Computed values

compound & symmetry & case & functional & remark & result \\
\hline
CuCo$_5$ & No. 187 & (0001) biaxial strain, ε = +1.5% & MEAM (force field) & - & energy relative to the unstrained structure 5.163 meV/atom; direction-averaged in-plane stress σ$_{ip}$ (positive for tension) 4.756 GPa \\
RuBi$_2$PbO$_6$ & No. 25 & - & TPSS & - & density of electronic states g(E) within roughly 0.2 eV on either side of the Fermi level 0.203 states/eV per atom \\
RuO$_4$ & No. 15 & (100) biaxial strain, ε = -1.5% & r²SCAN+D3(BJ) & doubtful & harmonic average of the effective mass of holes over crystal directions 2.324 mₑ \\
fcc Ni & - & - & AM05 & doubtful: the average over energy may be far from the value at the Fermi level itself, and can even change the other way & density of electronic states g(E) within roughly 0.4 eV on either side of the Fermi level 2.201 states/eV per atom \\